Calculated properties

monoclinic Fr2PuO2Cl4 (C2/m)
functional: r2SCAN+rVV10
energy above the convex hull: 0.0 meV per atom
volumetric mass density: 5.40 g/cm^3
energy of formation including the spin-orbit interaction: -2.383 eV atom⁻¹